Calculated properties

Task: estimate the r²SCAN result for Co<sub>2</sub>Pt<sub>9</sub> (#12).
Answer: elongation of the equilibrium shape 1, flatness of the equilibrium shape 1.01, mean surface energy of the equilibrium shape 1.81 J/m², formation energy of a 5 nm particle 0.126 eV per atom and sphericity of the equilibrium shape 0.91

Q: What does r²SCAN give for LaMoSbO<sub>6</sub> (#2)?
A: The elongation of the equilibrium shape is 1.21, the flatness of the equilibrium shape is 1.12, the share of the equilibrium shape on its main form of face is 21 %, the mean surface energy of the equilibrium shape is 0.58 J/m², the formation energy of a 5 nm particle is -2.399 eV per atom and the sphericity of the equilibrium shape is 0.91.